First-principles data

[rVV10] Pt3TeS2Se3 in Cm: average DOS within approximately ±0.4 eV of the Fermi level = 0.279 states/eV per atom
[MS2] TaHf2AlB8 in P6/mmm: average DOS within approximately ±0.4 eV of the Fermi level = 0.179 states/eV per atom
[DFT-PBEsol] Rh6BaSi4 in P-6m2: average DOS within approximately ±0.4 eV of the Fermi level = 0.361 states/eV per atom, G_Hill = 88.01 GPa, polycrystalline Young's modulus (Hill) = 229.2 GPa, single-crystal elastic constant C11 = 299.6 GPa, single-crystal elastic constant C12 = 118.3 GPa, single-crystal elastic constant C13 = 154.3 GPa
[rMS-RPBEl] Sc3SiO in Pm-3m: average DOS within approximately ±0.4 eV of the Fermi level = 0.886 states/eV per atom
[DFT-PBEsol] Ga2CuRh4Cr in P4/mmm: average DOS within approximately ±0.4 eV of the Fermi level = 0.667 states/eV per atom, G_Hill = 79.65 GPa, polycrystalline Young's modulus (Hill) = 213.6 GPa, single-crystal elastic constant C11 = 362.6 GPa, single-crystal elastic constant C12 = 106.1 GPa, single-crystal elastic constant C13 = 201.2 GPa
[DFT-HSE06] GaHfSb in P4/nmm: average DOS within approximately ±0.4 eV of the Fermi level = 0.599 states/eV per atom, frequency of the highest optical mode at Γ in the computed cell = 183.5 cm^-1
[DFT (LDA)] PbHf2As3 in P-4m2: average DOS within approximately ±0.4 eV of the Fermi level = 0.393 states/eV per atom
[DFT-HSE06] Ir2Fe3Cr3N2 in Fmmm: average DOS within approximately ±0.4 eV of the Fermi level = 0.406 states/eV per atom, spin polarization ratio near the Fermi energy = -4.17 %, largest atomic spin magnetic moment = 3.452 μB
[WC] AuZnBa4 in P4/mmm: average DOS within approximately ±0.4 eV of the Fermi level = 1.020 states/eV per atom
[DFT-HSE06] La4PSbBi2 in P2/m: average DOS within approximately ±0.4 eV of the Fermi level = 0.116 states/eV per atom
[DFT-HSE06] CuVAs in P4/nmm: average DOS within approximately ±0.4 eV of the Fermi level = 0.415 states/eV per atom, frequency of the highest optical mode at Γ in the computed cell = 345.3 cm^-1
[DFT (LDA)] ZrNi6Si4 in P-6m2: average DOS within approximately ±0.4 eV of the Fermi level = 0.489 states/eV per atom
[AM05] Sn2GaPtBa in Fmm2: average DOS within approximately ±0.4 eV of the Fermi level = 0.358 states/eV per atom
[DFT-r2SCAN] AlB2-type MnB2 in P6/mmm, +1.5% uniaxial strain along [1-100], other dimensions held: average DOS within approximately ±0.4 eV of the Fermi level = 0.141 states/eV per atom, frequency of the highest optical mode at Γ in the computed cell = 891.8 cm^-1, largest atomic spin magnetic moment = 3.036 μB, strain energy = 2.998 meV atom⁻¹, stress along the uniaxial loading direction (positive for tension) = 7.953 GPa; vs experiment: unstrained MnB2 (P6/mmm): ordered moment 2.6 μB (for Mn, 77 K)
[v2-sregTM] Hg4SiGe3Te4 in P3m1 (remark: doubtful): average DOS within approximately ±0.4 eV of the Fermi level = 0.180 states/eV per atom
[WC] Pd2Fe2Cr in Fmmm (remark: doubtful): average DOS within approximately ±0.4 eV of the Fermi level = 1.059 states/eV per atom, spin polarization ratio near the Fermi energy = -14.60 %, largest atomic spin magnetic moment = 2.307 μB